Computed values

Within HSE06 (partly with r2SCAN force constants) + T-matrix and Boltzmann transport, Fe in an interstitial position in GaN (q = +2, S = 4/2, without phonon–carrier scattering, n_def = 1×10²⁰ cm⁻³) (remark: the same calculation in r2SCAN missed its lab check on dopants that give free carriers; the defect's scattering is probably a little low; leaves out scattering by the defect's spin or reorientation; the force constants are rough) is found to have a ⟨τph-def⁻¹⟩ at 1 THz of 0.18 ns⁻¹, a ⟨τph-def⁻¹⟩ at 1.5 THz of 1.2 ns⁻¹, a ⟨τph-def⁻¹⟩ at 2 THz of 5.7 ns⁻¹, a ⟨τph-def⁻¹⟩ at 3 THz of 72 ns⁻¹, a ⟨τph-def⁻¹⟩ at 4 THz of 120 ns⁻¹ and a ⟨τph-def⁻¹⟩ at 6 THz of 110 ns⁻¹.
monolayer H-MoTe2 on a polar monolayer of α-In2Se3 (2×2 on √3×√3 cells, rotated by 30°, the polar layer strained to fit, the polar layer's dipole away from H-MoTe2, which lies on its sixfold side) was studied in rev-vdW-DF2 (remark: not checked against measurements; rough, as the gap is nearly or fully closed), where its step in the planar-averaged electrostatic potential, upper vacuum minus lower equals -0.634 V.
Within r2SCAN ΔSCF, amorphous In-Ga oxide (In:Ga = 1:2) (defect-free) (remark: such values missed their lab check; a learned potential made the glass) is found to have a Δ(mean ΔBE O 1s − In 3d) vs crystalline In2O3, highest among 8 quenched samples of 0.31 eV and a 1-sigma scatter of the change in the average XPS binding energy difference O 1s − In 3d (8 quenched samples) of 0.09 eV.
Within LAK with a full core hole on r2SCAN geometries, an O atom (neighbours Ga at 1.85 Å (which has 4 O), Ga at 1.86 Å (4 O), In at 2.16 Å (5 O)) in amorphous In-Ga-O with In:Ga = 1:5 (pristine structure from quench run 2, 1 eV line broadening, absolute energy scale set by the measured peak of ZnO) (remark: not checked against measurements; a learned potential made the glass) is found to have an O K-edge absorption intensity at the top of peak 1 of 4 (as a cross section) of 1.17 Mb, an oxygen K-edge photoabsorption cross section at peak 2 of 4 of 0.85 Mb, an O K-edge XANES intensity at the top of peak 3 of 4 (as a cross section) of 0.56 Mb and a σ_peak (O K-edge, peak 4 of 4) of 0.36 Mb.
Within DFT (r2SCAN), a free-standing 2.92 nm thick (110) film of PtAl2 (Fm-3m) (14 atomic layers) is found to have a DOS at EF of 0.378 states/(eV atom).
Within PBEsol on HSE06 geometries, the C–Si complex (C_N–Si_N) in β-Si3N4 (charge -1, spin 1/2, on the N site with 3 Si at a mean 1.73 Å and the N site with 3 Si at a mean 1.73 Å, about C1 symmetry, nucleus: Si with 3 N at 1.73 to 1.76 Å and 1 Si at 2.11 Å, with the most spin) (remark: this charge is never the stable one; the isotropic part lacks core polarization) is found to have an isotropic hyperfine interaction with the ²⁹Si nucleus of -117 MHz and a ²⁹Si dipolar hyperfine coupling T (A∥ = a_iso + 2T) of -10.3 MHz.
the (CH3)2NNH2 adsorbate on Ir(111) precovered with ethylcyclopentadienyl at an areal density of 1.9 nm⁻² (slab cell with a surface area of 1.61 nm²) was studied in RPBE//rev-vdW-DF2 (remark: the same calculation in rev-vdW-DF2 missed its lab check on clean surfaces), where its E_ads (negative if bound) equals -0.05 eV.
Within r2SCAN-D4/SMD//B3LYP-D4, W-O bond breaking by acid hydrolysis (H3O⁺, aqueous) in the WO2(OH)-OWO2OH cluster model of WO3 (hydrolytic pathway, 1 M etchant, 2 added explicit waters) (remark: this method missed its lab check; includes the metal's uptake of water; the metal may hold too few waters; forms with a further bridge, which can be much lower, were left out) is found to have a Gibbs energy change ΔG for forming the prereaction complex from the separated reactants at 25 °C of -10.0 kJ mol⁻¹ and a Gibbs free energy of the product complex relative to the separated reactants at 25 °C of 20.5 kJ mol⁻¹.
Within harmonic transition-state theory on RPBE//rev-vdW-DF2, the bond-breaking step CH3OH* → CH3O* + hydrogen adatom on ruthenium (10-15) with a preadsorbed CO density of 8.9 nm⁻² (slab cell with a surface area of 1.35 nm²) (remark: the layer rearranges into a higher form than its reference, and a lower one may exist; the search may have missed a lower arrangement of the layer) is found to have a log₁₀(k_−1/s⁻¹), reverse step, per site with θ = 1 for each reacting adsorbate, T = 300 °C of 4.9.
Within DFT (r2SCAN), the Zr–vacancy complex (Zr_Si–V_O) in α-quartz SiO2 (ground-state configuration in each charge state) (remark: not checked against measurements) is found to have a (0/-) CTL above the VBM of 5.84 eV, a pressure dependence of the (0/-1) level above EV, d(ET − EV)/dP of 16 meV/GPa and a d(EC − ET)/dp, 0/-1 level of 77 meV/GPa.
a 5-atom Re cluster on bare monoclinic HfO2(-111) (unreacted with the surface) was studied in DFT (PBEsol) (remark: the same calculation in r2SCAN+rVV10 missed its lab check; the flat form isn't level), where its energy change on going from the flat-lying to the heaped or upright form equals -2.03 eV.
Within DFT (r2SCAN), one Br atom captured by the Ir monovacancy in IrSi (Pnma) (Br coordinated by 6 Si and 1 Ir) is found to have a QTAIM atomic charge q(Br) of -0.62 e and a Bader atomic volume of bromine of 19.1 Å^3.
An O atom (bonded to 1 Ga and 2 Zn; 1.84 Å from the defect) at interstitial H (charge -1; as a hydroxyl; nearest metals Ga at 2.3 Å, In at 2.8 Å, In at 2.8 Å, In at 2.9 Å and Ga at 2.9 Å) in amorphous 2:3:1 indium-gallium-zinc oxide was studied in LAK on r2SCAN geometries (remark: such values missed their lab check; a learned potential made the glass; metals trap two of the electrons, and in HSE06 such forms are almost never as stable as charge +1; includes a lasting rearrangement of the glass), where its nuclear quadrupole coupling constant C_Q of ¹⁷O equals 4.64 MHz.
the first intermediate on the H3O⁺ acid-hydrolysis route for aqueous cleavage of the Si–O bond of Si(OH)2F–OSi(OH)3 (cluster model of SiO2) (6 further explicit waters, etchant at 1 mol/L, associative path; at this point: adduct) was studied in B3LYP-D4/C-PCM, where its d(Si–O) for the bond to the leaving group equals 1.708 Å.
A Si substitutional on O in ZnInGaO4 (R3m) (ordered supercell, O site with 1 Zn + 3 In neighbours, charge state +4, Si relaxed off-site (interstitial–vacancy-like), free-carrier scattering excluded, 1×10²⁰ defects cm⁻³) was studied in r2SCAN + T-matrix and Boltzmann transport (remark: this method missed its lab check on dopants that give free carriers; the defect's scattering is probably a little low; the real, disordered material conducts heat much less well; rough, as an atom is too loosely held to be harmonic), where its phonon thermal conductivity normal to the c-axis at 300 K equals 12.4 W/m·K and its lattice thermal conductivity along the c axis at 300 K equals 9.22 W/m·K.
Within DFT (r2SCAN), Y,Nb-codoped polar orthorhombic HfO2 (Pca2₁) with 6.25% Y and 6.25% Nb on the cation sites (biaxially strained (+2%) (001) film, single Hf28Y2Nb2O64 SQS, coherent polarization reversal through the tetragonal structure) (remark: not checked against measurements; the tetragonal structure is no minimum here, so the path may pass by others) is found to have a reaction energy of polarization switching, E_final − E_initial, without dopant rearrangement of -2.9 meV per formula unit and a Psp (half the switching charge along c) of 42.1 μC/cm2.
Within hybrid DFT (HSE06), Al on Zr's site next to Ge on Zr's site in monoclinic ZrO2 (P21/c) (charge 0, spin 1/2, about C1 symmetry, nucleus: O with 1 Al at 1.93 Å and 1 Zr at 2.21 Å, with the most spin) (remark: a lower, rearranged state exists) is found to have a net p-electron spin within the atom's projector augmented-wave sphere of 0.669 electrons.
Mn in an interstitial position in α-Al2O3 (R-3c) (orientation-averaged, defect charge +3, spin moment 2 μB, neglecting scattering by free electrons and holes) was studied in r2SCAN + T-matrix and Boltzmann transport (remark: this method missed its lab check on dopants that give free carriers; the defect's scattering is probably a little low; leaves out scattering by the defect's spin or reorientation), where its phonon thermal conductivity at 300 K and a defect density of 1 × 10¹⁷ cm⁻³ equals 39.5 W/m·K, its κL at 300 K with 1 × 10¹⁸ defects/cm³ equals 39.3 W/m·K, its phonon thermal conductivity at 300 K and a defect density of 1 × 10¹⁹ cm⁻³ equals 37.7 W/m·K, its kph (300 K, defect conc. 1e20 cm⁻³) equals 28.5 W/m·K and its lattice thermal conductivity (LTC) with 1 × 10^21 defects/cm^3 at T = 300 K equals 14.0 W/m·K.
Within hybrid DFT (HSE06), an O vacancy in amorphous In-Ga oxide (In:Ga = 2:1) (mean over 6 sites with 1 In + 2 Ga around the O site) (remark: a learned potential made the glass; not checked against measurements; the RPA puts such levels lower in energy; some of its traps are shallow in r2SCAN, and may ionise in a larger cell; leaves out sites that trap nothing; at some sites another trap is over 1 eV lower) is found to have a depth of the +2/0 charge-transition level below the conduction-band minimum, same site for both charge states of -0.43 eV.
Ti GB diffusion in fcc Cu (along the Σ3(112)[1-10] STGB) was studied in DFT (PBEsol) (remark: the same calculation in r2SCAN missed its lab check), where its relative energy of substitutional Ti, referenced to the most stable Ti state there equals 0.00 eV, its energy of the Ti_Cu–v_Cu pair above the most favourable Ti configuration there equals 0.81 eV and its energy of the Ti interstitial/interstitialcy relative to the lowest-energy Ti configuration there equals 1.19 eV.
the first transition state in the aqueous cleavage of the Ta-O bond of TaO(OH)2-OTaO(OH)2 (a cluster model of Ta2O5) by HO2⁻ (keeping its O-O bond) (3 further explicit waters, etchant at 1 mol/L, a path on which the metal first binds the new group; at this point: Ta-O forms) was studied in ωB97M-V/SMD//B3LYP-D4, where its Ta–O(leaving group) Wiberg bond index equals 0.76.
interstitial O near the interface of SiO2 on Si(111) (0.7 Å into the Si from interface 2, bonded to 2 Si at charge 0, bonded to 2 Si at charge -2) was studied in TASK (remark: one site in one model; one charge is only metastable; its rebonding leaves an atom further out short of a bond; its depth differs with its charge; the same calculation in HSE06 missed its lab check), where its thermodynamic charge-state transition energy (-1/-2) from the top of the silicon valence band equals 1.23 eV.
Within harmonic transition-state theory on optB88-vdW//rev-vdW-DF2, decomposition of adsorbed CCHCHCC to adsorbed CHCHC and adsorbed C2 on Si/Ti-terminated Ti5Si3(0001) (remark: the same calculation in rev-vdW-DF2 missed its lab check on barriers; the program warned about an electronic state; an adsorbed atom has sunk below the surface) is found to have a log₁₀(k_−1/s⁻¹), reverse step, per site with θ = 1 for each reacting adsorbate, T = 300 °C of -16.2.
near-interface V_O, amorphous HfO2 on 1L MoS2 (within a-HfO2, 6.1 Å beyond interface 2, first shell of 3 Hf) was studied in TASK (remark: one site in one model; one charge is only metastable; the same calculation in HSE06 missed its lab check), where its E(+1/0) − Ev, 1L-MoS2 equals 3.02 eV.